Relaxed structures from a DFT study of Mn on Ga's site next to a vacancy of N in GaN (P63mc)

They can include metastable forms, forms that only their symmetry keeps from distorting, and reference structures, such as a clean host or a free molecule. Many lattices were held, and may come from another functional. Learned potentials proposed many of the starting structures, and made any amorphous part.

A supercell with the defect (77 Ga, 1 Mn and 77 N atoms, charge +1, net moment 6 μB), relaxed in HSE06:
155
Lattice="11.1438 -2.7574 5.1846 -1.592 -8.2721 10.3692 6.3679 -5.5148 -10.3692" pbc="T T T"
N 7.963 -6.435 -8.408
Ga 6.344 -7.355 -7.764
N 9.552 -7.353 -5.817
N 12.728 -7.353 -5.822
N 6.369 -7.349 -5.822
N 4.773 -4.601 -5.813
Ga 6.369 -9.186 -5.189
Ga 9.558 -9.19 -5.184
Ga 4.772 -6.433 -5.18
Ga 7.961 -6.435 -5.175
Ga 11.148 -6.435 -5.178
N 6.374 -9.187 -3.241
N 9.552 -9.192 -3.229
N 12.734 -9.192 -3.232
N 15.916 -9.194 -3.23
N 4.774 -6.437 -3.227
N 7.962 -6.434 -3.226
N 11.145 -6.436 -3.227
N 3.181 -3.675 -3.227
N 6.368 -3.677 -3.233
Ga 4.774 -10.076 -2.586
Ga 7.957 -10.091 -2.603
Ga 11.147 -10.108 -2.595
Ga 14.323 -10.109 -2.594
Ga 12.742 -7.353 -2.595
Ga 15.929 -7.35 -2.59
Ga 6.369 -7.347 -2.59
Ga 9.554 -7.349 -2.594
Ga 4.779 -4.599 -2.599
Ga 7.959 -4.595 -2.595
N 4.792 -10.044 -0.669
N 7.954 -10.106 -0.645
N 11.141 -10.111 -0.638
N 14.326 -10.109 -0.64
N 12.735 -7.353 -0.638
N 3.179 -7.343 -0.636
N 6.38 -7.337 -0.639
N 9.552 -7.348 -0.639
N 4.78 -4.593 -0.642
N 7.961 -4.589 -0.642
N 11.142 -4.599 -0.64
N 3.186 -1.831 -0.643
Mn 4.837 -11.983 -0.03
Ga 11.174 -11.94 0.006
Ga 14.326 -11.942 -0.003
Ga 3.197 -9.194 -0.006
Ga 6.351 -9.17 0.005
Ga 9.571 -9.168 0.005
Ga 12.74 -9.188 0.001
Ga 4.778 -6.436 -0.004
Ga 7.962 -6.423 0.001
Ga 11.148 -6.436 -0.002
Ga 14.331 -6.441 -0.001
Ga 3.194 -3.705 0.003
Ga 6.371 -3.676 0
Ga 8.114 -11.854 0.069
Ga 1.587 -1.099 0.068
N 14.321 -11.945 1.944
N 9.551 -3.682 1.942
N 9.552 -14.705 1.957
N 4.791 -11.958 2.019
N 7.964 -11.951 1.963
N 11.142 -11.949 1.954
N 3.19 -9.194 1.953
N 6.37 -9.189 1.957
N 9.551 -9.194 1.954
N 12.733 -9.19 1.955
N 1.592 -6.432 1.961
N 4.777 -6.432 1.951
N 7.961 -6.434 1.954
N 11.144 -6.434 1.955
N 3.186 -3.673 1.951
N 6.368 -3.675 1.953
Ga 6.357 -12.861 2.619
Ga 9.571 -12.879 2.614
Ga 12.741 -12.869 2.596
Ga 4.779 -10.122 2.594
Ga 7.953 -10.089 2.609
Ga 11.146 -10.11 2.598
Ga 14.325 -10.11 2.596
Ga 3.19 -7.359 2.583
Ga 6.367 -7.351 2.592
Ga 9.548 -7.352 2.591
Ga 12.735 -7.356 2.592
Ga 1.593 -4.593 2.588
Ga 4.781 -4.599 2.593
Ga 7.956 -4.599 2.593
Ga 11.125 -4.602 2.579
Ga 3.202 -1.846 2.612
Ga 6.374 -1.841 2.599
N 14.28 -15.67 4.515
N 12.741 -12.869 4.546
N 1.598 -10.115 4.545
N 3.189 -7.355 4.544
N 6.365 -7.358 4.547
N 9.547 -7.358 4.545
N 12.734 -7.348 4.549
N 1.594 -4.588 4.543
N 4.774 -4.597 4.546
N 7.951 -4.613 4.544
N 11.136 -4.591 4.539
N 6.381 -12.874 4.561
N 9.557 -12.867 4.554
N 4.777 -10.108 4.555
N 7.96 -10.113 4.552
N 11.144 -10.111 4.55
Ga 1.611 -6.423 5.143
Ga 12.746 -14.714 5.18
Ga 4.776 -11.951 5.177
Ga 7.965 -11.95 5.195
Ga 11.155 -11.951 5.189
Ga 3.189 -9.194 5.179
Ga 6.364 -9.193 5.187
Ga 9.553 -9.197 5.189
Ga 12.736 -9.195 5.187
Ga 11.131 -6.46 5.188
Ga 4.781 -6.433 5.18
Ga 7.952 -6.44 5.184
Ga 6.368 -3.676 5.182
Ga 9.523 -3.671 5.188
N 12.74 -14.71 7.137
N 7.962 -11.948 7.144
N 11.148 -11.949 7.146
N 3.18 -9.19 7.141
N 6.366 -9.192 7.14
N 9.553 -9.191 7.144
N 1.6 -6.427 7.14
N 4.773 -6.433 7.139
N 7.958 -6.434 7.138
N 11.145 -6.429 7.137
Ga -0.007 -7.349 7.513
Ga 9.553 -12.871 7.771
Ga 12.746 -12.875 7.767
Ga 1.603 -10.118 7.766
Ga 4.779 -10.116 7.772
Ga 7.957 -10.111 7.772
Ga 11.145 -10.111 7.774
Ga 3.196 -7.36 7.766
Ga 6.369 -7.354 7.771
Ga 9.547 -7.35 7.771
N 4.768 -10.107 9.727
N 7.954 -10.109 9.728
N 3.18 -7.358 9.726
N 6.367 -7.355 9.724
N 9.552 -7.345 9.726
N 11.142 -10.109 9.75
Ga 11.146 -11.97 10.328
Ga 9.53 -9.177 10.336
Ga 7.958 -11.949 10.361
Ga 3.193 -9.197 10.383
Ga 6.362 -9.191 10.366
N 11.143 -11.959 12.325
N 6.361 -9.187 12.312
N 9.535 -9.18 12.326
Ga 7.931 -10.125 12.967
